Task: estimate the r2SCAN on r2SCAN+rVV10 geometries result for Os-substituted 2H-MoS₂ (P63/mmc, 4.17% of Mo replaced, N_Os = 7.7×10²⁰ cm⁻³) (bulk layered crystal, periodic array of neutral dopants, at the undoped r2SCAN+rVV10 lattice, site symmetry mm2, no spin-orbit coupling) (remark: not checked against measurements).
Answer: doping-induced valence band edge shift (aligned at the host cores) -0.074 eV, unfolded spectral weight of the valence band maximum 86 %, Os character at the top of the valence band 7.1 %, change in CBM energy due to doping, with the host atom cores as reference -0.021 eV, spectral weight retained by the conduction band edge 70 % and Os character of the CBM 1.5 %

Task: estimate the PBEsol ΔSCF on r2SCAN geometries result for the complex formed by an oxygen-on-phosphorus substitution and an oxygen-on-phosphorus substitution (O_P–O_P) in zincblende gallium monophosphide (charge +2, atom: Ga with 2 O at 1.98 Å and 2 P at 2.43 Å, 2.0 Å from the defect) (remark: such values missed their lab check, which had only other elements; one k-point can split like atoms by about 0.3 eV).
Answer: Ga 2p XPS chemical shift relative to the defect-free host 1.17 eV

Q: What does TASK give for the As_Si defect near the polar-face SiO₂/4H-SiC interface (2.5 Å into the amorphous SiO2 from interface 2, the C face, (000-1), of 4H-SiC against SiO2, at a site bonded to 1 C + 3 O) (remark: one site in one model; its depth differs with its charge; the same calculation in HSE06 missed its lab check)?
A: The position of the +1/0 charge transition level relative to the valence-band maximum of 4H-SiC is 1.22 eV.

Task: estimate the r2SCAN result for an O atom (bonded to 2 In and 2 Ga; 3.52 Å from the defect) at an O vacancy holding two H (charge +2; as one H on metal and a hydroxyl; the missing O was bonded to 1 In and 2 Ga; nearest metals Ga at 1.9 Å, In at 2.2 Å, Ga at 2.5 Å, Ga at 2.8 Å and Ga at 3.6 Å) in amorphous In-Ga mixed oxide with a molar In-to-Ga ratio of 1:2 (remark: such values missed their lab check; a learned potential made the glass).
Answer: oxygen-17 quadrupolar coupling C_Q 1.59 MHz and electric field gradient asymmetry parameter 0.69

Task: estimate the r2SCAN+rVV10 result for (Ge, Ti) co-doped monoclinic ZrO₂ (P21/c) with 6.25% Ge and 6.25% Ti on the cation sites (stress-free, one quasi-random Zr28Ge2Ti2O64 cell).
Answer: mean static relative permittivity at constant strain 21.8, ε_min^S (static, smallest principal value) 17.3, intermediate principal value of the clamped static dielectric tensor 22.5 and maximum principal value of the clamped static dielectric tensor (constant strain) 25.6

Task: estimate the PBEsol (partly with r2SCAN force constants) + T-matrix and Boltzmann transport result for Ge on Zn's site in ZnInGaO4 in R3m (ordered model, charge +2, no free-carrier scattering, 1e20 defects/cm³) (remark: the same calculation in r2SCAN missed its lab check on dopants that give free carriers; the defect's scattering is probably a little low; the real, disordered material conducts heat much less well).
Answer: average phonon-defect scattering rate at 1 THz due to force-constant changes only 0.46 ns⁻¹ and average phonon-defect scattering rate at 1.5 THz due to force-constant changes only 3.8 ns⁻¹

Q: What does r2SCAN+rVV10 give for tetragonal (P42/nmc) ZrO₂:Be with Be at a cation-site fraction of 3.12% and compensating V_O at an O-site fraction of 1.56% (clamped to the polar phase's (001) plane at 0% biaxial strain, in its own lowest orientation, one quasi-random Zr31BeO63 cell)?
A: The average bond length lav of Be is 1.675 angstrom and the CN_eff(Zr) is 6.3.

Q: What does ωB97X-D3(BJ) give for IrH(CO)₄ + SiF₂ → Ir(SiHF₂)(CO)₄ (insertion, gas phase)?
A: The Hirshfeld atomic charge q(Ir) in the product is -0.03 e and the Hirshfeld atomic charge q(Si) in the product is 0.35 e.